DFT results

According to DFT-PBEsol, InIrTi2 (space group P4/nmm, #129) has a total magnetic moment per atom of 0.0 Bohr magnetons per atom.
At the r2SCAN+rVV10 level, Ca4GeS4Se (space group C2/m, #12) shows a total magnetic moment per atom of 0.0 Bohr magnetons per atom.
According to DFT-HSE06, CuHgPS2Si (space group C222_1, #20) has a total magnetic moment per atom of 0.0 Bohr magnetons per atom.
At the DFT-r2SCAN level, Hf7S24Sb4TaTl3 (space group P312, #149) shows a total magnetic moment per atom of 0.0 Bohr magnetons per atom.
According to r2SCAN+rVV10, MgN4W2 (space group R-3m, #166) has a total magnetic moment per atom of 0.0 Bohr magnetons per atom.
According to DFT-r2SCAN, BPrPt4 (space group P6/mmm, #191) (remark: 4f moments left out) has a total magnetic moment per atom of 0.0 Bohr magnetons per atom.
At the DFT-r2SCAN level, Al4RaRh (space group Cmcm, #63) shows a total magnetic moment per atom of 0.0 Bohr magnetons per atom.
At the DFT-r2SCAN level, Pd4Sc3Sn (space group Im-3m, #229) shows a total magnetic moment per atom of 0.0 Bohr magnetons per atom.
According to r2SCAN+rVV10, CsHf6N8 (space group P-3m1, #164) has a total magnetic moment per atom of 0.0 Bohr magnetons per atom.
At the DFT-r2SCAN level, CaIn2Na4PbS7Se (space group Pm, #6) shows a total magnetic moment per atom of 0.0 Bohr magnetons per atom.
At the DFT (LDA) level, palladseite (Pd17Se15) shows a total magnetic moment per atom of 0.0 Bohr magnetons per atom.
According to DFT-r2SCAN, InOSc2 (space group Cmcm, #63) has a total magnetic moment per atom of 0.0 Bohr magnetons per atom.
At the r2SCAN+D4 level, Si2Te (space group Cmcm, #63) shows a total magnetic moment per atom of 0.0 Bohr magnetons per atom.
According to r2SCAN+rVV10, Cd2SnSiAs4 (space group I-4) has a total magnetic moment per atom of 0.0 Bohr magnetons per atom.
According to r2SCAN+rVV10, MoNbS6Tc (space group P6_3/m, #176) has a total magnetic moment per atom of 0.0 Bohr magnetons per atom.
According to r2SCAN+U, MgO6V3 (space group P1, #1) has a total magnetic moment per atom of 0.5 Bohr magnetons per atom.
According to r2SCAN+rVV10, K3Au (space group Pnma) has a total magnetic moment per atom of 0.0 Bohr magnetons per atom.
At the DFT-r2SCAN level, Gd2Mn2O7 (space group Fd-3m) shows a total magnetic moment per atom of 1.8 Bohr magnetons per atom.
According to DFT-r2SCAN, Ni5PdTaTe2 (space group C2/m, #12) has a total magnetic moment per atom of 0.0 Bohr magnetons per atom.
According to HSEsol, S2Sc2Te (space group Immm, #71) has a total magnetic moment per atom of 0.0 Bohr magnetons per atom.
At the DFT-r2SCAN level, Cr3MnNa3S8 (space group R-3m, #166) (remark: the magnetic order is undecided) shows a total magnetic moment per atom of 0.8 Bohr magnetons per atom.
At the DFT-r2SCAN level, Al15C4InO16 (space group Pm, #6) shows a total magnetic moment per atom of 0.0 Bohr magnetons per atom.
According to DFT-r2SCAN, AgCu6O8 (space group Pmn2_1, #31) (remark: the magnetic order is undecided) has a total magnetic moment per atom of 0.1 Bohr magnetons per atom.
According to DFT-r2SCAN, B8CrMn (space group P2/m, #10) (remark: the magnetic order is undecided) has a total magnetic moment per atom of 0.1 Bohr magnetons per atom.